With RPBE, we obtain for the (113) surface of LiPt<sub>8</sub>Cu<sub>15</sub> (Fmmm) a DFT-RPBE adsorption energy E<sub>ad</sub> of molecularly adsorbed H<sub>2</sub>O of -0.35 eV.
With RPBE, we obtain for the (001) surface of ThPd5Cd2 (I4/mmm) a DFT-RPBE adsorption energy E<sub>ad</sub> of molecularly adsorbed H<sub>2</sub>O of -0.18 eV.
Calculations on the (102) surface of ZnBeTe<sub>2</sub> (I-42d) with RPBE yield a DFT-RPBE adsorption energy E<sub>ad</sub> of molecularly adsorbed H<sub>2</sub>O of -0.73 eV.
With RPBE, we obtain for the (100) surface of rock salt NbC a DFT-RPBE adsorption energy E<sub>ad</sub> of molecularly adsorbed H<sub>2</sub>O of -0.24 eV.
Calculations on the (112) surface of CaCoPt<sub>4</sub>AuSn (P4/mmm) with RPBE yield a DFT-RPBE adsorption energy E<sub>ad</sub> of molecularly adsorbed H<sub>2</sub>O of -0.56 eV.
Calculations on the (110) surface of Mo<sub>3</sub>Ga<sub>2</sub>C (P4<sub>1</sub>32) with RPBE yield a DFT-RPBE adsorption energy E<sub>ad</sub> of molecularly adsorbed H<sub>2</sub>O of -0.59 eV.
With RPBE, we obtain for the (010) surface of Co<sub>18</sub>Ge<sub>17</sub>B (Cm) a DFT-RPBE adsorption energy E<sub>ad</sub> of molecularly adsorbed H<sub>2</sub>O of -0.40 eV.